Within r²SCAN+U, LaTiO3 in P4/mbm is found to have a density ρ of 6.26 g/cc. Within r²SCAN, La3ScGe3 in Cc is found to have a formation enthalpy of -0.91 eV atom⁻¹. When MnAl (phase not stated) is measured, the formation enthalpy is -43.4 kJ/mol, or -0.225 eV/atom. Within r²SCAN, L10 MnAl is found to have a formation enthalpy of -0.32 eV atom⁻¹. Within r²SCAN, CsNaLiYBi2 in Pmmn is found to have a total magnetic moment per atom of 0.00 μ_B/atom. Within r²SCAN, Ba3SrO3 in C2/m (remark: the magnetic order is undecided) is found to have a total magnetic moment per atom of 0.02 μ_B/atom. Within r²SCAN, BaRh2Si2 in C2/c is found to have a total magnetic moment per atom of 0.00 μ_B/atom. Mg2(CH2O2N)(BO3) in C2 was studied in r²SCAN+rVV10, where its density ρ equals 1.78 g/cc, its E_hull (compound itself excluded from the hull) equals 78 meV atom⁻¹ and its energy of cohesion equals 5.37 eV atom⁻¹. Within HSE, CsSb2Cl7 in Pnma is found to have a calculated smallest direct band-gap energy Eg,dir of 4.39 eV and a bandgap calculated with spin–orbit coupling (SOC) of 4.29 eV. Within r²SCAN, ThOs4B4 in P42/n is found to have a mean atomic volume of 12.8 Å³ per atom. Within r²SCAN+rVV10, Nb4Mn4Fe9Os3Ge4 in R3 is found to have a formation enthalpy of -0.18 eV atom⁻¹. Within r²SCAN, ZrGeSiO6 in P312 is found to have a mean atomic volume of 9.9 Å³ per atom. Within r²SCAN, Fe3N2S in Cmc21 is found to have a formation enthalpy of -0.22 eV atom⁻¹.